transition-state theory on r²SCAN+rVV10 predicts that a single Ti adatom at an A step (with a square microfacet) of Mg(0001) (remark: this method missed its lab check on barriers; the search for paths was incomplete; the adatom is metastable, as it's lower once it enters or rearranges the surface; a saddle lies slightly off the traced path) has a single-path hop rate of a step-attached adatom along the step foot at 25 °C of 2.1e+07 s⁻¹, a single-path hop rate of a step-attached adatom along the step foot at 100 °C of 2.3e+08 s⁻¹, a single-path hop rate of a step-attached adatom along the step foot at 250 °C of 3.4e+09 s⁻¹ and a single-path hop rate of a step-attached adatom along the step foot at 400 °C of 1.6e+10 s⁻¹.

transition-state theory on RPBE with PBEsol's prefactor gives a single Pt adatom at an A step (with a square microfacet) of Pd(111) (remark: the same calculation in r2SCAN+rVV10 missed its lab check on barriers; the adatom is metastable, as it's lower once it enters or rearranges the surface; the slab's magnetism may be an artefact) a single-path hop rate of a step-attached adatom along the step foot at 25 °C of 1400 s⁻¹, a single-path hop rate of a step-attached adatom along the step foot at 100 °C of 100000 s⁻¹, a single-path hop rate of a step-attached adatom along the step foot at 250 °C of 1.4e+07 s⁻¹ and a single-path hop rate of a step-attached adatom along the step foot at 400 °C of 2.1e+08 s⁻¹.

transition-state theory on r²SCAN+rVV10 with PBEsol's prefactor gives an isolated Cu adatom at a close-packed step edge of Nb(110) (remark: this method missed its lab check on barriers; the program warned about an electronic state; the slab's magnetism may be an artefact) a single-path hop rate of a step-attached adatom along the step foot at 25 °C of 4e+06 s⁻¹, a single-path hop rate of a step-attached adatom along the step foot at 100 °C of 5.8e+07 s⁻¹, a single-path hop rate of a step-attached adatom along the step foot at 250 °C of 1.2e+09 s⁻¹ and a single-path hop rate of a step-attached adatom along the step foot at 400 °C of 6.7e+09 s⁻¹.

transition-state theory on PBEsol with r²SCAN+rVV10's prefactor gives a single adatom of Mo at a step of type A (square microfacet) on Al(111) (remark: the same calculation in r2SCAN+rVV10 missed its lab check on barriers; a lower site may have been missed; the adatom is metastable, as it's lower once it enters or rearranges the surface) a single-path hop rate of a step-attached adatom along the step foot at 25 °C of 1300 s⁻¹, a single-path hop rate of a step-attached adatom along the step foot at 100 °C of 110000 s⁻¹, a single-path hop rate of a step-attached adatom along the step foot at 250 °C of 1.7e+07 s⁻¹ and a single-path hop rate of a step-attached adatom along the step foot at 400 °C of 2.9e+08 s⁻¹.